Q: What does a mean-field microkinetic model on RPBE//rev-vdW-DF2 (worse than guessing on published processes) give for Ni thermal ALD on the Ni(111) surface with Ni(acac)2 as the precursor and H₂ as the co-reactant (doses: 10 Pa for 2 s then 100 Pa for 10 s, with 5 s purges, acac: acetylacetonate) (remark: this model missed its lab check; the model has no sink for the precursor's carbon, so any that stays limits growth; no growth of Ni; that may be false, as this functional puts deposition too far uphill)?
A: The net Ni growth per cycle (100 °C) is 0.00 atoms/nm², the net Ni growth per cycle (200 °C) is 0.00 atoms/nm², the net Ni growth per cycle (300 °C) is 0.00 atoms/nm² and the net Ni growth per cycle (400 °C) is 0.00 atoms/nm².

Q: What does a mean-field microkinetic model on r2SCAN+rVV10//rev-vdW-DF2 (worse than guessing on published processes) give for thermal ALD of NiSi on Ni/Si-terminated NiSi(010) (axes b < a < c) from Ni(Me-amd)2, then SiH₄ (doses: 10 Pa for 2 s then 100 Pa for 10 s, with 5 s purges, Me-amd: N,N'-dimethylacetamidinate) (remark: this model missed its lab check; growth from the precursor alone may be false; the precursor already loosens a ligand as it lands; the model has no sink for the precursor's carbon, so any that stays limits growth; saturation is unsure, as dense layers rebuild the surface; unlimited, CVD-like growth from an endless supply of gas, off the film's composition, with solid C favoured; the amount may depend on the film's assumed reach)?
A: The net Ni growth per cycle (300 °C) is 64 atoms/nm², the net Si growth per cycle (300 °C) is 130 atoms/nm², the net Ni growth per cycle (400 °C) is 1000 atoms/nm² and the net Si growth per cycle (400 °C) is 2100 atoms/nm².